Computed values

crystal; symmetry; case; theory; remark; result
PbBrI; R-3m; -; HSE06+D3; -; softest optical mode frequency at q = 0 (negative if unstable) 12.59 cm^-1
tetragonal Pd2PtSn; P4/mmm; -1.5% equibiaxial strain in (001); r2SCAN meta-GGA; -; "lattice parameter along the a axis 3.931 angstrom; c-axis lattice parameter 4.113 angstrom; crystal density 13.76 g/cm3; average nearest-neighbor distance ⟨d_NN⟩ 2.780 angstrom; distance from palladium to the closest atom in its first coordination shell 2.780 angstrom; largest Pd–ligand distance in the first coordination shell 2.845 angstrom"
tetragonal Hf2ZrGeO8; I-4; -; PET-OMAD-S (machine-learned potential); -; volume per atom 10.7 Å^3/atom
monoclinic Cd2SnSeS3; Cm; -; r2SCAN meta-GGA; -; "maximum phonon frequency at Γ (simulation cell) 343.1 cm^-1; ΔH_mix relative to Cd2SnSe4 (I-42m) and Cd2SnS4 (I-42m) 1.368 meV atom⁻¹"
monoclinic ordered SrPb2Te2.5S0.5; C2/m; in the unit cell of Sr2Sn4Te5S; HSE06 hybrid DFT; -; "average nearest-neighbor distance ⟨d_NN⟩ 3.099 angstrom; average Pb-site bond length (6 nearest neighbors) 3.181 angstrom"
trigonal ordered WTiS3.5Se0.5; P3m1; -1.5% equibiaxial strain in (0001); r²SCAN+D3(BJ); -; softest optical mode frequency at q = 0 (negative if unstable) 15.34 cm^-1
Sc2SnP; Cmcm; on the lattice of Sc2GaP; r2SCAN meta-GGA; -; N(E) within ~0.2 eV of E_F 0.356 states/eV per atom
triclinic ordered Cs0.75Rb0.25AsH; P1; 2 GPa; DD-RSH-CAM+SOC; -; theoretical lowest direct band-gap energy E_dir 1.726 eV
trigonal LaAl2C2; P-3m1; -; PET-MAD-S 1.6 (machine-learned potential); -; enthalpy of formation -0.38 eV/atom
CaP; P-6m2; -; HSE06 hybrid DFT; -; theoretical lowest direct band-gap energy E_dir 1.745 eV
tetragonal Hf3Rh2Pt; P4/mmm; -; SOGGA11; doubtful; N(E) within ~0.2 eV of E_F 0.845 states/eV per atom
rhombohedral ordered CaS0.5Se0.5; R-3m; -; DD-PBE0; -; theoretical bandgap 3.35 eV